DFT results

Within GGA-PBEsol, ZrWO4 in Pc, #7 is found to have a density of states within about 0.4 eV of the Fermi level of 0.353 states/eV per atom.
Within r²SCAN, AlTaO4 in C2/m is found to have a calculated band gap of 4.61 eV.
Within MACE-MPA-0+D3(BJ) (machine-learned potential), La2CdSnO6 in P2_1/c, #14 is found to have a bulk modulus of 130 GPa.
The (110) facet of Hf2CN in P4/mmm, #123 (thickness t = 6.8 Å) was studied in GGA-PBE (remark: doubtful: it includes the strain energy of another functional's geometry), where its surface energy equals 1.74 J/m².
Te substituting for As (site 3 of 3) in Al5P2As3 in Cm (1 in 9) was studied in GGA-PBE, where its lattice constant a equals 6.949 Å, its lattice constant b equals 3.991 Å, its lattice constant c equals 16.51 Å, its mean distance from the doped site to its 4 nearest neighbours equals 2.699 Å and its change in volume per atom equals 1.271 %.
A neutral antimony vacancy (V_Sb) (next to 1 Al and 3 Ga) in GaAlSb2 in R3m, #160 (cell size N_atoms = 28) was studied in LDA, where its calculated widest gap near the Fermi level equals 0.379 eV and its calculated gap between filled and empty levels equals 0.000 eV.
HfTa3Nb2N6 in Cm, #8 was studied in GGA-PBE, where its density of states within about 0.4 eV of the Fermi level equals 0.314 states/eV per atom.
The (010) facet of Sn3Ge3SeS2Te3 in Cm, #8 (thickness t = 12.4 Å) was studied in revPBE, where its calculated band gap equals 0.77 eV.
Within GGA-PBE, the (110) facet of L10 NiPd (thickness t = 7.7 Å) is found to have a mean distance to the nearest neighbour of 2.567 Å, a distance between the film's outermost nuclei of 5.836 Å and a shortest distance between two atoms of 2.525 Å.
Within r²SCAN, a (11-20)-oriented film of ScInN2 (around 7 Å in thickness) is found to have a calculated band gap of 1.66 eV.
Within LDA, LaFe2Ge2 in I4/mmm is found to have a density of states within about 0.2 eV of the Fermi level of 0.830 states/eV per atom.
Within GGA-PBEsol, a vanadium dopant on a tungsten site (site 3 of 3) in W3MoO12 in P4mm, #99 (sublattice concentration 1/6) (remark: doubtful: the moment doesn't fit the electron count, so bands are partly filled on this k-mesh) is found to have a net spin moment of the cell of 0.553 μB and a largest spin moment on one atom of 0.073 μB.
Within rev-vdW-DF2, a free-standing 2D crystal of boron nitride in P-6m2, #187 (1 layer thick) is found to have a mean electron mass of 0.96 electron masses.
Within LDA, an arsenic dopant on a selenium site (As_Se) (site 8 of 8) in Cd5Hg2ZnSe8 in P1, #1 (sublattice concentration 1/16) is found to have a calculated gap between filled and empty levels of 0.000 eV.
The (001) facet of orthorhombic chromium monoboride (thickness t = 10.1 Å) was studied in GGA-PBEsol (remark: doubtful), where its density of states within about 0.2 eV of the Fermi level equals 0.883 states/eV per atom.
Within GGA-PBEsol, the (100) facet of YSc3In2N6 in C2/m, #12 (thickness t = 4.9 Å) is found to have a surface energy of 2.31 J/m².